Within LAK on r²SCAN geometries, an In atom (bonded to 6 O; 2.99 Å from the defect) at interstitial H (charge -1; as a hydroxyl; nearest metals Ga at 2.2 Å, Zn at 2.3 Å, Ga at 2.7 Å, Ga at 2.7 Å and In at 3.0 Å) in am-InGaZnO4 (remark: such values missed their lab check, which had only other elements; a learned potential made the glass; metals trap two of the electrons, and in HSE06 such forms are almost never as stable as charge +1) is found to have a nuclear quadrupole interaction constant C_Q(¹¹⁵In) of 327 MHz.